According to r2SCAN+rVV10, ErOCl [P6_3mc, hexagonal] has a crystal density of 6.55 g cm⁻³ and a signed distance to the hull of all other phases (positive above) of -113 meV per atom.

According to r2SCAN+rVV10, Ge3Cl4F4 [C2] has a crystal density of 3.04 g cm⁻³, a signed distance to the hull of all other phases (positive above) of 33 meV per atom and a cohesive energy of 3.61 eV atom⁻¹.

At the r2SCAN level, η-Mn3N2 [I4/mmm] shows a crystal density of 6.05 g cm⁻³, a signed distance to the hull of all other phases (positive above) of -71 meV per atom, a cohesive energy of 4.44 eV atom⁻¹ and a total DOS at the Fermi energy of 0.28 per eV per atom.

At the r2SCAN level, TaHS [P-3m1, trigonal] shows a crystal density of 8.57 g cm⁻³, a signed distance to the hull of all other phases (positive above) of 86 meV per atom, a cohesive energy of 5.08 eV atom⁻¹ and a total DOS at the Fermi energy of 0.17 per eV per atom.

According to r2SCAN, LaRu2Si2 [I4/mmm, tetragonal] has a crystal density of 7.38 g cm⁻³, a cohesive energy of 6.12 eV atom⁻¹ and a total DOS at the Fermi energy of 0.372 per eV per atom.

At the r2SCAN level, KZnInBrCl3 [Pnma, orthorhombic] shows a crystal density of 3.10 g cm⁻³, a signed distance to the hull of all other phases (positive above) of 8 meV per atom and a cohesive energy of 2.89 eV atom⁻¹.

According to r2SCAN+rVV10, Ag3TeI [Pc, monoclinic] has a crystal density of 7.36 g cm⁻³, a signed distance to the hull of all other phases (positive above) of 43 meV per atom and a cohesive energy of 2.81 eV atom⁻¹.

At the rev-vdW-DF2 level, LuAsSe [P4/nmm, tetragonal] shows a crystal density of 8.66 g cm⁻³ and a total DOS at the Fermi energy of 0.194 per eV per atom.

At the r2SCAN level, Lu5YCu4 [Cm, monoclinic] shows a crystal density of 9.16 g cm⁻³, a signed distance to the hull of all other phases (positive above) of 31 meV per atom, a cohesive energy of 4.33 eV atom⁻¹ and a total DOS at the Fermi energy of 0.72 per eV per atom.

According to r2SCAN, Nb2O [P-31m, trigonal] has a crystal density of 8.17 g cm⁻³, a signed distance to the hull of all other phases (positive above) of 187 meV per atom, a cohesive energy of 6.53 eV atom⁻¹ and a total DOS at the Fermi energy of 0.42 per eV per atom.

According to PBEsol, Hf2PdH2 [I4/mmm, tetragonal] has a crystal density of 12.68 g cm⁻³ and a total DOS at the Fermi energy of 0.66 per eV per atom.

At the r2SCAN level, CaPdAu [Pnma, orthorhombic] shows a crystal density of 8.94 g cm⁻³, a signed distance to the hull of all other phases (positive above) of 64 meV per atom, a cohesive energy of 3.89 eV atom⁻¹ and a total DOS at the Fermi energy of 0.34 per eV per atom.